formula  symmetry  case  theory  remark  E(0/-) - E$_{VBM}$ [eV]  E$_{CBM}$ - E(0/-) [eV]
2H-WS2  P63/mmc  Sb on W's site  r2SCAN+rVV10 with HSE06 band edges  this method missed its lab check  0.34  1.24